Computed values

| Formula | Space group | Case | Theory | Calculated gap between filled and empty levels [eV] |
|---|---|---|---|---|
| GaAl6BN8 | F-43m | neutral Li interstitial, 32-atom cell | DFT-PBEsol | 0.000 |
| As2BaGe2 | #105 | Te_As defect, 1 out of 16 | optPBE-vdW | 0.000 |